Relaxed structures from a DFT study of these cases:
- C on O's site with added H near the interface of amorphous SiO2 on amorphous InGaZnO4 (model 2)
- C on O's site near the interface of amorphous SiO2 on amorphous InGaZnO4 (model 2)

They can include metastable forms and reference structures, such as a clean host or a free molecule. Learned potentials proposed many of the starting structures, and made any amorphous part.

A periodic cell (CGa20HIn20O149Si35Zn20, net moment 1 μB), relaxed in r2SCAN:
246
Lattice="11 0 0 0 11 0 0 0 26.7144" pbc="T T T"
In 8.392 5.79 0.099
In 10.976 9.033 0.064
O 3.506 9.054 0.147
Zn 9.007 1.159 0.236
O 6.969 1.456 0.156
O 7.227 3.96 0.546
Zn 10.712 3.513 0.62
O 6.699 6.915 0.744
O 6.784 9.491 0.904
Zn 5.883 0.179 0.989
O 9.728 10.545 0.991
Ga 2.527 10.519 1.105
Zn 2.65 7.564 1.24
O 9.712 7.807 1.292
Zn 2.336 2.547 1.736
O 3.947 6.244 1.689
O 4.212 0.048 1.792
O 9.521 2.408 1.788
O 1.424 9.175 1.813
O 1.004 4.073 2.02
O 9.067 5.329 2.101
O 1.606 0.845 2.159
In 8.472 9.234 2.267
Zn 10.547 0.729 2.449
Zn 10.691 6.563 2.358
In 7.882 3.441 2.591
In 5.71 6.661 2.591
O 1.474 6.834 2.94
O 3.514 3.327 2.974
In 2.826 5.247 3.188
O 6.587 2.004 3.358
O 7.457 7.644 3.457
Ga 4.55 10.264 3.461
O 8.922 10.825 3.538
O 6.74 5.072 3.648
Ga 1.61 8.591 3.638
O 3.516 8.758 3.704
In 0.048 3.615 3.803
Ga 8.48 5.987 3.843
O 6.351 10.194 3.75
Zn 4.806 2.401 4.021
Zn 1.903 0.831 4.261
O 0.148 1.642 4.252
Ga 7.346 0.675 4.429
O 9.132 4.073 4.407
O 4.428 6.262 4.414
O 10.056 6.743 4.428
O 3.844 0.631 4.482
O 0.899 10.017 4.615
O 1.529 4.648 5.08
Zn 6.871 8.686 5.112
Zn 10.068 0.097 5.15
Ga 5.72 5.151 5.336
Ga 3.704 7.723 5.446
O 1.776 7.781 5.542
O 8.618 1.353 5.648
O 4.556 3.65 5.599
O 5.016 9.02 5.957
Ga 2.753 3.622 6.128
In 0.231 6.335 6.126
O 6.642 6.742 6.133
O 8.304 9.569 6.087
O 6.161 0.971 6.218
O 2.354 1.804 6.276
In 9.024 3.254 6.419
O 7.029 4.234 6.411
In 4.286 0.085 6.5
Ga 1.074 9.482 6.457
O 10.968 10.972 6.929
O 3.963 6.677 7.017
O 9.544 5.311 7.118
O 2.675 9.894 7.25
Zn 7.84 0.393 7.28
Zn 6.132 2.693 7.257
Ga 7.731 5.802 7.328
Ga 0.88 1.482 7.404
O 10.882 3.021 7.416
O 10.86 8.324 7.447
Zn 5.549 7.754 7.484
Ga 9.039 8.845 7.57
O 2.783 4.119 7.892
O 8.02 2.273 8.124
O 1.059 6.107 8.19
Ga 2.963 5.958 8.351
O 8.223 7.403 8.367
O 4.408 0.635 8.569
Zn 0.039 4.486 8.688
O 8.35 10.133 8.767
Zn 3.324 2.51 8.857
O 5.395 3.068 8.999
O 5.404 8.751 9.043
O 1.654 1.424 9.08
O 7.18 5.262 9.07
Ga 0.66 7.827 9.225
In 3.527 9.731 9.155
O 2.574 7.766 9.539
Ga 8.565 2.699 9.804
O 4.175 5.773 9.782
Ga 8.715 6.178 9.823
Ga 5.646 4.649 9.914
O 0.484 9.581 10.036
Zn 9.819 10.588 9.982
O 9.465 4.375 10.125
O 9.935 1.515 10.158
O 10.352 7.063 10.272
In 7.015 8.95 10.299
In 5.244 1.348 10.424
Ga 0.668 2.009 10.493
O 3.67 2.677 10.837
O 1.011 3.836 10.76
O 3.494 10.637 11.033
O 7.331 2.164 11.109
Ga 3.724 7.106 11.097
O 7.902 7.14 11.186
O 6.083 10.636 11.31
O 8.716 9.767 11.488
Ga 2.693 3.948 11.631
O 5.921 4.757 11.743
In 1.569 10.187 11.719
O 5.327 7.88 11.834
Zn 10.51 4.657 11.864
O 0.902 1.157 12.085
O 3.002 5.717 12.198
In 9.703 8.025 12.211
O 2.731 8.319 12.253
In 7.634 0.415 12.43
Zn 6.872 3.385 12.696
In 4.407 9.667 12.72
In 6.716 6.418 12.774
C 10.796 6.162 13.038
Zn 1.486 7.114 13.078
O 0.276 9.219 13.246
O 2.536 3.468 13.403
O 6.194 1.807 13.51
O 10.211 3.291 13.647
O 8 4.689 13.649
O 8.218 7.594 13.81
O 2.431 10.57 13.783
O 8.903 0.589 13.934
In 0.934 2.113 13.907
H 10.427 6.073 14.058
In 3.459 5.104 14.236
O 5.561 10.45 14.197
O 5.278 6.254 14.382
Si 1.134 9.925 14.468
Si 9.101 3.967 14.635
Si 5.59 0.959 14.768
O 0.162 0.109 15.056
O 2.203 6.529 15.067
O 4.146 1.561 15.213
Si 9.525 10.918 15.222
Si 8.207 8.055 15.366
O 8.207 2.941 15.516
O 9.103 9.383 15.451
O 4.051 8.271 15.616
O 1.648 2.523 15.736
Si 5.317 7.262 15.687
O 1.447 8.934 15.697
O 9.853 4.855 15.807
O 6.632 8.164 15.761
Si 2.539 7.799 16.027
O 6.537 1.049 16.095
Si 3.173 2.446 16.131
O 3.901 4.011 16.135
O 8.804 7.068 16.473
O 9.136 0.705 16.572
Si 7.914 1.756 16.564
O 5.13 6.242 16.936
Si 9.4 5.721 17.107
Si 4.668 4.77 17.411
O 2.546 7.556 17.611
O 3.183 1.981 17.667
O 5.917 3.901 17.867
O 8.289 4.949 17.986
O 7.879 2.313 18.079
O 10.559 6.153 18.153
O 0.758 0.802 18.397
Si 7.374 3.759 18.565
O 3.638 4.868 18.627
Si 2.028 1.793 18.777
Si 2.571 7.941 19.181
O 9.876 9.789 19.247
O 1.399 3.203 19.256
O 2.985 9.477 19.45
Si 10.86 0.072 19.551
Si 10.854 6.552 19.706
O 1.125 7.542 19.758
O 2.899 1.102 19.96
O 3.646 7.067 19.996
Si 3.798 5.476 20.13
O 7.326 3.811 20.172
O 9.925 1.153 20.34
O 9.685 7.437 20.42
O 0.127 5.161 20.513
Si 2.561 10.627 20.52
Si 9.293 9.004 20.592
O 0.963 10.536 20.625
Si 1.264 4.005 20.658
O 5.258 5.261 20.715
O 2.661 4.757 21.015
O 7.7 9.068 20.955
Si 6.459 4.44 21.388
Si 9.397 0.605 21.783
O 1.002 2.881 21.791
O 9.825 9.992 21.824
O 7.775 0.556 21.889
O 3.197 10.505 21.971
Si 7.244 10.03 22.215
O 5.8 3.257 22.264
O 7.323 5.454 22.269
O 5.652 9.896 22.314
O 10.045 1.53 22.933
Si 4.397 10.614 23.024
Si 0.467 2.276 23.183
O 4.864 1.103 23.424
O 9.606 4.989 23.411
O 8.788 7.404 23.364
Si 8.243 5.876 23.528
Si 5.274 2.64 23.638
O 7.846 9.745 23.703
O 1.381 1.225 24.036
O 3.917 3.367 24.206
O 0.468 3.488 24.236
O 0.924 6.014 24.29
Si 8.859 8.667 24.379
O 3.869 9.899 24.362
Si 10.764 4.899 24.508
O 6.436 2.846 24.762
O 3.205 7.342 24.817
O 10.303 9.158 24.833
O 7.544 5.639 24.936
Si 2.037 6.379 25.407
Si 3.985 8.658 25.376
O 5.569 8.328 25.454
Si 1.192 1.27 25.662
Si 3.44 3.529 25.74
O 8.147 8.194 25.788
O 2.726 4.963 25.939
O 10.221 4.912 26.057
O 10.77 1.835 26.196
O 2.362 2.364 26.273
O 1.518 10.809 26.265
Si 6.353 2.921 26.385
Si 6.726 8.26 26.548
O 1.283 7.157 26.605
O 4.744 3.187 26.686

A periodic cell (CGa20HIn20O149Si35Zn20, charge +1), relaxed in r2SCAN:
246
Lattice="11 0 0 0 11 0 0 0 26.7144" pbc="T T T"
In 8.413 5.806 0.089
In 10.993 9.035 0.051
Zn 9.032 1.169 0.23
O 7 1.469 0.168
O 3.53 9.028 0.179
O 7.253 3.97 0.546
Zn 10.742 3.524 0.598
O 6.712 6.91 0.752
Zn 5.894 0.176 0.942
O 6.788 9.486 0.9
O 9.742 10.547 0.98
Ga 2.548 10.507 1.099
Zn 2.658 7.544 1.241
O 9.731 7.806 1.279
Zn 2.376 2.545 1.697
O 3.958 6.222 1.695
O 4.233 0.057 1.773
O 9.569 2.421 1.805
O 1.431 9.176 1.815
O 1.044 4.079 1.996
O 1.63 0.847 2.146
O 9.093 5.335 2.094
In 8.488 9.228 2.244
Zn 10.718 6.566 2.334
Zn 10.578 0.715 2.426
In 7.905 3.448 2.57
In 5.721 6.654 2.587
O 1.49 6.83 2.95
O 3.505 3.298 3.004
In 2.833 5.229 3.178
O 6.621 2.01 3.352
Ga 4.573 10.256 3.431
O 7.468 7.643 3.45
O 8.956 10.804 3.529
O 6.764 5.073 3.646
Ga 1.634 8.594 3.628
In 0.058 3.588 3.748
O 3.542 8.751 3.695
O 6.372 10.186 3.741
Ga 8.503 5.998 3.823
Zn 4.838 2.387 4.001
Zn 1.935 0.83 4.22
O 0.18 1.633 4.254
Ga 7.383 0.659 4.383
O 9.162 4.081 4.391
O 4.444 6.248 4.428
O 10.067 6.769 4.419
O 3.868 0.62 4.46
O 0.925 10.013 4.622
Zn 10.113 0.102 5.134
O 1.545 4.63 5.068
Zn 6.882 8.683 5.091
Ga 5.751 5.148 5.324
Ga 3.725 7.71 5.444
O 1.805 7.779 5.542
O 8.636 1.332 5.618
O 4.601 3.631 5.603
O 5.029 9.011 5.95
Ga 2.787 3.605 6.099
In 0.277 6.325 6.063
O 6.671 6.748 6.149
O 8.303 9.559 6.089
O 6.17 0.955 6.214
O 2.398 1.786 6.277
In 9.024 3.24 6.364
O 7.058 4.241 6.41
In 4.289 0.08 6.472
Ga 1.098 9.475 6.457
O 10.995 10.967 6.944
O 9.563 5.324 7.093
O 3.984 6.679 7.051
Zn 7.853 0.382 7.238
Zn 6.12 2.692 7.197
Ga 7.748 5.799 7.334
O 2.697 9.875 7.252
Ga 0.916 1.486 7.383
O 10.875 2.994 7.364
Zn 5.569 7.765 7.468
O 10.893 8.319 7.464
Ga 9.088 8.838 7.534
O 2.805 4.107 7.864
O 8.031 2.262 8.082
O 1.086 6.108 8.158
Ga 2.977 5.921 8.352
O 8.275 7.419 8.409
O 4.383 0.616 8.547
Zn 10.965 4.532 8.521
O 8.433 10.146 8.745
Zn 3.338 2.552 8.897
O 5.401 3.056 8.95
O 5.44 8.751 9.038
O 1.649 1.5 9.093
O 7.157 5.288 9.081
In 3.544 9.698 9.143
Ga 0.677 7.784 9.235
O 2.604 7.734 9.566
Ga 8.564 2.72 9.745
Ga 8.734 6.168 9.84
Ga 5.63 4.625 9.891
O 4.083 5.659 9.892
Zn 9.958 10.561 9.913
O 9.503 4.371 10.012
O 0.609 9.565 10.022
O 9.881 1.505 10.234
In 7.158 8.938 10.154
O 10.448 6.937 10.334
In 5.241 1.254 10.353
Ga 0.619 2.065 10.483
O 1.097 3.862 10.777
O 3.857 2.794 10.901
O 7.276 2.17 11.021
O 3.595 10.691 11.022
Ga 3.656 7.096 11.113
O 7.861 7.14 11.162
O 6.213 10.567 11.256
O 8.882 9.717 11.435
Zn 10.721 4.912 11.645
Ga 2.738 3.975 11.682
In 1.651 10.202 11.731
O 6.016 4.81 11.768
O 5.274 7.814 11.798
O 0.929 1.141 12.013
In 7.837 0.448 12.198
O 2.828 5.805 12.32
O 2.814 8.437 12.256
In 9.568 7.934 12.367
Zn 6.323 3.196 12.527
In 4.609 9.675 12.617
In 6.635 6.54 12.782
C 10.052 5.927 13.164
Zn 1.696 7.274 13.318
O 6.097 1.64 13.4
O 2.678 3.43 13.441
O 0.421 8.835 13.408
O 8.868 5.216 13.742
O 7.853 7.905 13.847
O 2.255 10.693 13.802
O 8.727 0.516 13.925
In 1.119 1.929 13.907
O 10.418 3.106 13.879
H 10.757 6.058 14.002
O 5.472 10.355 14.315
In 3.43 5.077 14.376
O 5.288 6.219 14.47
Si 1.094 9.859 14.536
Si 5.577 0.896 14.766
Si 9.439 3.993 14.758
O 0.016 10.976 14.975
O 2.158 6.578 15.139
Si 9.4 10.948 15.229
O 4.159 1.52 15.257
O 8.104 3.2 15.297
Si 8.115 8.099 15.44
O 4.063 8.231 15.707
O 8.905 9.48 15.658
O 1.67 2.399 15.768
Si 5.303 7.198 15.82
O 1.535 9.022 15.833
O 6.589 1.185 16.007
O 10.087 4.676 16.104
O 6.638 8.013 16.106
Si 3.178 2.359 16.206
O 3.844 3.952 16.22
O 9.014 6.993 16.176
Si 2.555 7.826 16.159
O 9.183 0.982 16.434
Si 7.931 1.997 16.407
O 4.976 6.177 17.018
Si 9.447 5.767 17.13
Si 4.577 4.708 17.518
O 3.185 1.917 17.743
O 2.52 7.534 17.722
O 7.973 2.553 17.919
O 8.157 5.185 17.924
O 5.864 3.896 17.95
O 10.501 6.275 18.238
O 0.741 0.771 18.461
Si 7.376 3.907 18.536
O 3.55 4.809 18.726
Si 2.009 1.763 18.845
O 1.385 3.186 19.29
Si 2.56 7.924 19.3
O 9.854 9.771 19.311
Si 10.836 0.054 19.619
O 2.982 9.457 19.553
Si 10.827 6.574 19.803
O 1.115 7.539 19.881
O 2.869 1.089 20.043
O 7.39 3.896 20.144
O 3.635 7.028 20.084
Si 3.758 5.433 20.221
O 9.896 1.142 20.391
O 0.091 5.141 20.532
O 9.666 7.44 20.538
Si 2.532 10.616 20.608
Si 1.225 3.985 20.692
O 5.233 5.196 20.749
Si 9.263 9.004 20.665
O 0.935 10.515 20.695
O 7.667 9.07 20.999
O 2.611 4.734 21.106
Si 6.495 4.443 21.389
Si 9.356 0.61 21.836
O 0.94 2.847 21.8
O 7.734 0.559 21.93
O 9.787 10 21.89
O 3.154 10.505 22.064
O 5.898 3.222 22.258
O 7.321 5.486 22.27
O 5.615 9.888 22.345
Si 7.205 10.031 22.255
O 9.999 1.532 22.991
Si 4.386 10.627 23.075
Si 0.433 2.266 23.208
O 4.879 1.115 23.442
O 9.61 5.004 23.407
O 8.794 7.421 23.375
Si 8.247 5.893 23.529
Si 5.325 2.643 23.633
O 7.806 9.745 23.744
O 1.37 1.219 24.036
O 3.973 3.396 24.188
O 0.466 3.491 24.246
O 0.934 6.02 24.281
Si 8.855 8.682 24.39
O 3.89 9.939 24.439
Si 10.771 4.909 24.501
O 6.479 2.846 24.766
O 3.205 7.36 24.812
O 10.296 9.189 24.836
O 7.55 5.644 24.936
Si 2.047 6.381 25.397
Si 3.998 8.655 25.397
O 5.577 8.305 25.457
Si 1.217 1.266 25.662
Si 3.473 3.539 25.717
O 8.162 8.184 25.804
O 2.746 4.967 25.922
O 10.235 4.926 26.054
O 10.803 1.835 26.214
O 2.399 2.362 26.251
O 1.543 10.803 26.262
Si 6.38 2.93 26.384
Si 6.734 8.249 26.549
O 1.292 7.15 26.605
O 4.77 3.197 26.679

A periodic cell (CGa20HIn20O149Si35Zn20, charge +1), relaxed in r2SCAN:
246
Lattice="11 0 0 0 11 0 0 0 26.7144" pbc="T T T"
In 8.427 5.766 0.107
In 0.02 8.998 0.073
Zn 9.055 1.124 0.245
O 7.019 1.425 0.166
O 3.543 9.027 0.151
O 7.276 3.922 0.544
Zn 10.758 3.484 0.614
O 6.729 6.885 0.756
O 6.814 9.454 0.926
Zn 5.918 0.146 0.973
O 9.768 10.508 1.009
Ga 2.571 10.485 1.109
Zn 2.699 7.533 1.243
O 9.755 7.766 1.3
Zn 2.388 2.513 1.728
O 3.986 6.212 1.716
O 4.258 0.009 1.8
O 9.585 2.379 1.817
O 1.471 9.139 1.826
O 1.056 4.043 2.019
O 9.105 5.294 2.115
O 1.651 0.812 2.169
In 8.51 9.185 2.27
Zn 10.735 6.519 2.358
Zn 10.592 0.679 2.454
In 7.921 3.405 2.586
In 5.756 6.624 2.608
O 3.532 3.276 3.019
O 1.507 6.795 2.97
In 2.858 5.205 3.192
O 6.634 1.963 3.363
O 7.499 7.602 3.483
Ga 4.592 10.219 3.463
Ga 1.648 8.553 3.644
O 8.961 10.762 3.558
O 6.784 5.033 3.669
O 3.554 8.715 3.73
In 0.07 3.546 3.77
O 6.388 10.14 3.789
Ga 8.527 5.944 3.854
Zn 4.855 2.354 4.024
Zn 1.944 0.778 4.25
O 0.189 1.587 4.277
Ga 7.39 0.628 4.421
O 9.174 4.02 4.417
O 4.477 6.214 4.443
O 3.882 0.587 4.484
O 10.09 6.707 4.46
O 0.945 9.964 4.639
O 1.561 4.585 5.089
Zn 6.92 8.642 5.143
Zn 10.112 0.038 5.158
Ga 5.778 5.116 5.357
Ga 3.741 7.675 5.457
O 4.621 3.595 5.633
O 1.809 7.732 5.58
O 8.65 1.283 5.663
O 5.048 8.968 5.987
Ga 2.798 3.551 6.108
In 0.296 6.251 6.113
O 6.185 0.932 6.223
O 6.7 6.722 6.193
O 8.335 9.513 6.169
O 2.393 1.74 6.301
In 9.062 3.176 6.419
O 7.098 4.211 6.429
In 4.321 0.036 6.494
Ga 1.124 9.419 6.483
O 10.988 10.895 6.945
O 3.984 6.625 7.04
O 9.627 5.21 7.119
Zn 6.141 2.674 7.219
Zn 7.837 0.322 7.282
Ga 7.83 5.774 7.336
O 2.713 9.875 7.277
Ga 0.906 1.405 7.405
O 10.888 2.921 7.483
Zn 5.56 7.707 7.509
O 10.94 8.307 7.569
Ga 9.115 8.821 7.642
O 2.793 4.034 7.882
O 8.011 2.196 8.14
O 1.097 6.06 8.221
Ga 2.977 5.852 8.327
O 8.48 7.285 8.417
O 4.465 0.628 8.578
Zn 0.014 4.449 8.679
Zn 3.324 2.421 8.833
O 8.314 10.059 8.837
O 5.41 3.107 8.963
O 1.692 1.26 9.084
O 7.159 5.307 9.066
O 5.396 8.708 9.064
In 3.557 9.755 9.181
Ga 0.684 7.743 9.294
O 2.548 7.835 9.622
Ga 8.585 2.631 9.804
O 4.125 5.768 9.806
Ga 5.63 4.683 9.882
Ga 8.68 6.1 9.906
Zn 9.713 10.593 10.087
O 9.976 1.48 10.157
O 9.426 4.299 10.17
O 0.166 9.309 10.332
In 5.351 1.428 10.357
O 10.582 6.603 10.405
In 6.944 8.999 10.357
Ga 0.734 1.893 10.485
O 1.08 3.722 10.742
O 3.697 2.624 10.814
O 7.339 2.155 11.13
Ga 3.684 7.134 11.12
O 3.368 10.576 11.065
O 7.934 7.222 11.182
O 5.968 10.688 11.328
Ga 2.768 3.92 11.609
O 8.543 9.901 11.618
O 5.939 4.808 11.707
In 1.503 10.049 11.775
Zn 10.644 4.394 11.899
C 10.696 6.515 11.891
O 5.301 7.929 11.86
O 0.866 1.061 12.108
O 2.994 5.694 12.197
H 9.746 6.074 12.264
O 2.7 8.27 12.348
In 9.562 8.333 12.457
In 7.439 0.455 12.595
Zn 6.943 3.461 12.635
In 6.679 6.472 12.754
In 4.343 9.721 12.765
Zn 1.356 6.972 12.949
O 2.569 3.45 13.384
O 0.31 9.13 13.431
O 8.115 4.76 13.531
O 6.145 2 13.558
O 10.377 3.492 13.644
O 8.958 0.741 13.878
In 1.007 2.067 13.889
O 8.152 7.574 13.901
O 2.44 10.573 13.852
O 5.639 10.606 14.139
In 3.414 5.128 14.247
O 5.274 6.236 14.396
Si 9.176 4.111 14.601
Si 1.158 9.94 14.58
Si 5.577 1.103 14.794
O 2.054 6.569 14.963
O 0.157 0.146 15.065
Si 9.509 0.021 15.18
O 4.102 1.582 15.246
O 8.977 9.506 15.316
Si 8.129 8.144 15.424
O 8.345 3.039 15.475
O 3.98 8.221 15.567
O 1.616 2.572 15.728
O 9.833 5.111 15.72
Si 5.274 7.256 15.697
O 6.551 8.214 15.8
O 1.445 8.994 15.843
Si 2.469 7.766 16.015
O 6.558 1.228 16.085
Si 3.132 2.485 16.16
O 3.857 4.048 16.151
O 9.129 0.767 16.548
Si 7.969 1.883 16.542
O 8.809 7.28 16.58
O 5.099 6.256 16.955
Si 9.384 5.867 17.099
Si 4.655 4.779 17.433
O 2.535 7.441 17.584
O 3.152 1.998 17.679
O 5.927 3.913 17.827
O 8.241 5.069 17.906
O 7.968 2.439 18.049
O 10.562 6.176 18.156
O 0.75 0.799 18.412
Si 7.387 3.856 18.538
O 3.659 4.832 18.672
Si 2.02 1.781 18.808
Si 2.576 7.903 19.147
O 1.405 3.193 19.29
O 9.873 9.782 19.259
O 2.979 9.45 19.378
Si 10.867 0.054 19.571
Si 10.86 6.547 19.719
O 1.139 7.524 19.756
O 2.911 1.066 19.958
O 3.661 7.059 19.976
O 7.339 3.901 20.139
Si 3.8 5.471 20.168
O 9.949 1.139 20.373
O 9.697 7.429 20.436
O 0.117 5.148 20.512
Si 2.58 10.577 20.492
Si 9.305 8.994 20.61
O 0.983 10.492 20.616
Si 1.26 4.003 20.684
O 5.247 5.268 20.781
O 2.646 4.773 21.044
O 7.717 9.052 20.978
Si 6.481 4.456 21.403
Si 9.418 0.587 21.814
O 1.005 2.878 21.816
O 9.849 9.976 21.842
O 7.796 0.537 21.918
O 3.234 10.425 21.933
Si 7.268 10.008 22.243
O 5.864 3.235 22.259
O 7.354 5.457 22.284
O 5.681 9.858 22.342
O 10.067 1.507 22.967
Si 4.41 10.581 23.01
Si 0.488 2.257 23.208
O 4.862 1.086 23.377
O 9.638 4.966 23.427
O 8.831 7.385 23.386
Si 8.278 5.861 23.544
Si 5.311 2.607 23.622
O 7.878 9.724 23.728
O 1.415 1.203 24.044
O 3.965 3.347 24.204
O 0.496 3.462 24.269
O 0.96 5.989 24.301
Si 8.894 8.648 24.399
O 3.886 9.884 24.362
Si 10.797 4.879 24.523
O 6.471 2.787 24.758
O 3.243 7.318 24.822
O 7.574 5.615 24.949
O 10.337 9.144 24.853
Si 2.079 6.351 25.412
Si 4.018 8.64 25.373
O 5.604 8.317 25.46
Si 1.235 1.241 25.67
Si 3.487 3.503 25.738
O 8.182 8.169 25.809
O 2.773 4.936 25.944
O 10.257 4.895 26.075
O 10.814 1.801 26.215
O 2.409 2.335 26.279
O 1.558 10.78 26.275
Si 6.397 2.884 26.38
O 1.328 7.123 26.619
Si 6.756 8.231 26.558
O 4.79 3.158 26.689

A periodic cell (CGa20HIn20O149Si35Zn20, charge +1), relaxed in r2SCAN:
246
Lattice="11 0 0 0 11 0 0 0 26.7144" pbc="T T T"
In 10.998 9.023 0.049
In 8.442 5.829 0.127
Zn 9.039 1.153 0.236
O 7.007 1.48 0.164
O 3.524 9.035 0.154
Zn 10.745 3.51 0.601
O 7.253 3.986 0.565
O 6.725 6.933 0.751
O 6.79 9.504 0.909
Zn 5.909 0.207 0.984
O 9.747 10.527 0.987
Ga 2.549 10.501 1.095
Zn 2.674 7.542 1.236
O 9.722 7.771 1.259
Zn 2.373 2.522 1.72
O 3.97 6.218 1.686
O 4.236 0.041 1.78
O 9.57 2.403 1.803
O 1.438 9.159 1.807
O 1.048 4.056 2.001
O 9.111 5.313 2.115
O 1.629 0.826 2.151
In 8.486 9.206 2.249
Zn 10.576 0.695 2.44
Zn 10.718 6.558 2.354
In 7.91 3.427 2.584
In 5.737 6.635 2.586
O 1.498 6.814 2.941
O 3.524 3.287 2.997
In 2.843 5.215 3.167
O 6.616 1.97 3.327
Ga 4.576 10.238 3.437
O 7.486 7.622 3.459
O 8.948 10.78 3.535
O 6.773 5.053 3.649
Ga 1.638 8.573 3.626
O 3.546 8.73 3.691
In 0.053 3.57 3.75
Ga 8.513 5.968 3.846
O 6.372 10.158 3.759
Zn 4.843 2.363 4.005
Zn 1.928 0.803 4.241
O 0.172 1.611 4.254
Ga 7.373 0.644 4.4
O 9.163 4.051 4.409
O 4.461 6.228 4.41
O 10.08 6.74 4.435
O 3.867 0.599 4.468
O 0.929 9.989 4.613
Zn 10.095 0.071 5.138
O 1.553 4.6 5.061
Zn 6.898 8.659 5.114
Ga 5.758 5.133 5.335
Ga 3.73 7.689 5.427
O 1.807 7.755 5.541
O 8.633 1.319 5.627
O 4.608 3.606 5.603
O 5.028 8.986 5.963
Ga 2.784 3.558 6.079
In 0.286 6.274 6.086
O 8.309 9.544 6.134
O 6.165 0.941 6.196
O 6.681 6.743 6.153
O 2.366 1.75 6.27
In 9.052 3.209 6.41
O 7.078 4.229 6.404
Ga 1.101 9.447 6.449
In 4.302 0.043 6.479
O 10.97 10.922 6.923
O 3.992 6.631 7.002
O 9.604 5.258 7.104
Zn 7.833 0.341 7.249
Zn 6.131 2.682 7.192
Ga 7.801 5.799 7.31
O 2.688 9.879 7.261
Ga 0.881 1.439 7.391
O 10.88 2.969 7.468
Zn 5.548 7.731 7.488
O 10.907 8.299 7.481
Ga 9.085 8.823 7.595
O 2.82 4.032 7.853
O 7.995 2.199 8.097
O 1.127 6.072 8.148
Ga 2.996 5.843 8.285
O 8.385 7.332 8.398
O 4.438 0.623 8.567
Zn 10.983 4.502 8.698
Zn 3.313 2.426 8.824
O 8.318 10.076 8.802
O 5.422 3.069 8.955
O 7.139 5.302 9.026
O 1.664 1.311 9.068
O 5.358 8.712 9.059
Ga 0.691 7.758 9.204
In 3.514 9.771 9.172
O 2.564 7.819 9.611
Ga 8.565 2.62 9.763
O 4.148 5.756 9.767
Ga 5.636 4.651 9.854
Ga 8.664 6.084 9.879
Zn 9.754 10.55 10.047
O 9.94 1.454 10.117
O 9.388 4.277 10.108
O 10.535 6.632 10.219
O 0.292 9.377 10.169
In 6.982 8.983 10.273
In 5.314 1.405 10.365
Ga 0.671 1.956 10.449
O 1.023 3.767 10.749
O 3.695 2.665 10.796
Ga 3.745 7.149 11.045
O 7.341 2.127 11.112
O 7.847 7.181 11.129
O 3.367 10.63 11.061
O 5.995 10.658 11.308
Ga 2.718 3.942 11.575
O 8.594 9.822 11.583
O 5.968 4.767 11.686
C 10.686 6.488 11.735
O 5.301 7.928 11.821
In 1.474 10.086 11.755
O 0.817 1.077 12.044
Zn 10.522 4.549 11.954
O 3.042 5.721 12.167
O 2.748 8.336 12.348
Zn 1.396 7.005 12.442
In 9.514 8.135 12.418
In 7.518 0.418 12.509
Zn 6.919 3.416 12.632
In 6.605 6.459 12.703
In 4.388 9.731 12.692
O 0.208 9.208 13.335
O 2.586 3.46 13.351
O 6.144 1.915 13.502
O 10.444 3.391 13.665
O 8.098 4.606 13.691
In 1.189 1.916 13.86
O 8.04 7.519 13.873
O 2.259 10.719 13.893
O 8.788 0.618 14.04
In 3.341 5.151 14.247
O 5.549 10.551 14.177
O 5.233 6.22 14.376
Si 9.217 3.888 14.589
Si 1.031 9.908 14.558
Si 5.543 1.069 14.754
O 0.044 0.059 15.187
O 4.072 1.589 15.199
O 1.994 6.322 15.3
Si 9.418 10.874 15.29
Si 8.036 8.036 15.403
O 8.996 9.315 15.422
O 3.882 8.162 15.516
H 0.02 5.137 15.63
O 1.63 2.634 15.695
O 8.539 2.952 15.691
Si 5.205 7.247 15.666
O 1.351 8.861 15.731
O 10.066 4.989 15.801
O 6.478 8.213 15.8
O 6.496 1.27 16.06
Si 3.146 2.5 16.148
Si 2.406 7.697 16.067
O 3.914 4.024 16.158
O 8.622 6.987 16.479
Si 7.922 1.763 16.627
O 8.977 0.556 16.68
O 5.061 6.277 16.95
Si 9.407 5.819 17.207
Si 4.67 4.791 17.43
O 3.136 1.985 17.66
O 2.52 7.594 17.665
O 5.992 4.009 17.85
O 8.453 4.829 17.984
O 7.833 2.29 18.144
O 10.575 6.331 18.164
O 0.734 0.82 18.413
Si 7.398 3.761 18.607
O 3.665 4.837 18.665
Si 2.003 1.808 18.794
Si 2.595 7.974 19.232
O 1.382 3.229 19.252
O 9.878 9.797 19.273
O 3.017 9.503 19.509
Si 10.852 0.086 19.579
Si 10.879 6.622 19.77
O 1.157 7.585 19.849
O 2.89 1.135 19.97
O 3.676 7.07 19.999
O 7.354 3.88 20.197
Si 3.801 5.479 20.16
O 9.913 1.171 20.357
O 0.108 5.18 20.478
O 9.685 7.467 20.467
Si 9.286 9.036 20.629
O 0.967 10.56 20.643
Si 2.566 10.666 20.557
Si 1.247 4.024 20.661
O 5.247 5.255 20.766
O 2.632 4.789 21.025
O 7.694 9.093 20.971
Si 6.468 4.462 21.433
Si 9.382 0.634 21.805
O 0.975 2.901 21.787
O 9.823 10.025 21.849
O 7.761 0.58 21.898
O 3.194 10.579 22.01
Si 7.229 10.054 22.231
O 5.843 3.241 22.274
O 7.317 5.484 22.31
O 5.638 9.907 22.318
O 10.033 1.558 22.951
Si 4.404 10.636 23.055
Si 0.463 2.291 23.191
O 9.621 5.02 23.414
O 8.792 7.436 23.368
O 4.913 1.105 23.478
Si 8.259 5.908 23.555
Si 5.315 2.647 23.662
O 7.841 9.774 23.713
O 1.387 1.235 24.024
O 3.953 3.379 24.207
O 0.478 3.502 24.24
O 0.945 6.023 24.28
Si 8.865 8.7 24.384
O 3.872 9.905 24.379
Si 10.78 4.916 24.511
O 6.478 2.882 24.776
O 3.227 7.339 24.81
O 10.313 9.188 24.826
O 7.581 5.672 24.97
Si 2.058 6.378 25.399
Si 4.001 8.652 25.378
O 5.586 8.33 25.45
Si 1.216 1.265 25.654
Si 3.466 3.533 25.74
O 8.161 8.233 25.796
O 2.742 4.962 25.935
O 10.248 4.923 26.063
O 10.796 1.829 26.195
O 2.392 2.357 26.263
O 1.544 10.803 26.254
Si 6.385 2.947 26.398
O 1.304 7.155 26.599
Si 6.737 8.275 26.55
O 4.77 3.195 26.692
